DFT results

formula  space group  functional  remark  result  measured
Sc3In2N5  No. 166  r2SCAN+rVV10  -  directionally averaged hole effective mass (harmonic mean) 0.419 m₀  -
Ba4SSe3  No. 47  DFT-PBEsol  -  directionally averaged hole effective mass (harmonic mean) 0.479 m₀; Hill shear modulus 23.53 GPa; E_Hill 59.41 GPa; Poisson's ratio (Hill) 0.262; longitudinal wave speed c_L in a polycrystal 3.839 km/s  -
Pb4Se2STe  Cm  DFT (r2SCAN)  doubtful  directionally averaged hole effective mass (harmonic mean) 0.152 m₀  -
ZnAl2HfO6  No. 146  DFT-PBEsol  -  directionally averaged hole effective mass (harmonic mean) 1.867 m₀; Hill shear modulus 93.34 GPa; E_Hill 241.1 GPa; elastic constant C11 377.7 GPa; elastic constant C12 178.1 GPa  -
Na3Li3TePo2  Imm2  r2SCAN+D3(BJ)-ATM  -  directionally averaged hole effective mass (harmonic mean) 0.530 m₀  -
RbKCl2  No. 225  SOGGA  -  directionally averaged hole effective mass (harmonic mean) 1.337 m₀; Hill shear modulus 11.11 GPa; E_Hill 28.29 GPa; elastic constant C11 47.64 GPa; elastic constant C12 7.40 GPa  K0.5Rb0.5Cl (alloy, rock salt, Fm-3m): shear modulus = 8.34 GPa (300 K, Hill average from single-crystal constants, resonance)
BeHgZnSe3  Imm2  DFT-PBEsol  -  directionally averaged hole effective mass (harmonic mean) 0.181 m₀; Hill shear modulus 26.55 GPa; E_Hill 69.97 GPa; Poisson's ratio (Hill) 0.318; longitudinal wave speed c_L in a polycrystal 3.956 km/s  -
Pb3ZnSe4  No. 38  DFT (r2SCAN)  -  directionally averaged hole effective mass (harmonic mean) 0.309 m₀  -
SrTaNO2  No. 99  DFT-PBEsol  -  directionally averaged hole effective mass (harmonic mean) 0.474 m₀; Hill shear modulus 91.38 GPa; E_Hill 229.9 GPa; elastic constant C11 381.4 GPa; elastic constant C12 99.01 GPa  -
ScTaN2O  No. 26  DFT (r2SCAN)  -  directionally averaged hole effective mass (harmonic mean) 0.690 m₀  -
Sr2CaSnTe4  No. 10  DFT-PBEsol  -  directionally averaged hole effective mass (harmonic mean) 0.812 m₀; Hill shear modulus 22.63 GPa; E_Hill 56.94 GPa; Poisson's ratio (Hill) 0.258; longitudinal wave speed c_L in a polycrystal 3.658 km/s; aggregate shear-wave velocity V_S 2.089 km/s  -
Fr2AgYBr2Cl4  No. 139  TM  -  directionally averaged hole effective mass (harmonic mean) 0.818 m₀  -